Computed values

CaHPO4 in P1 by DFT-r2SCAN => Bader volume averaged over Ca sites 12.0 Å3, Bader volume averaged over H sites 1.2 Å3, Bader volume averaged over P sites 2.8 Å3, Bader volume averaged over O sites 15.3 Å3